DFT results

crystal  symmetry  case  functional  remark  isotropic ²⁹Si hyperfine coupling a [MHz]  axial ²⁹Si hyperfine coupling b (A∥ = a + 2b) [MHz]
diamond cubic Si  Fd-3m  Au on Si's site next to interstitial Fe, charge 0, spin 3/2, about Cs symmetry, nucleus: Si with 3 Si at 2.33 to 2.34 Å, 1 Au at 2.42 Å and 1 Fe at 2.91 Å, 2.91 Å from the atom with the most spin  DD-PBE0 on HSE06 geometries  the isotropic part lacks core polarization  -20.3  -2.04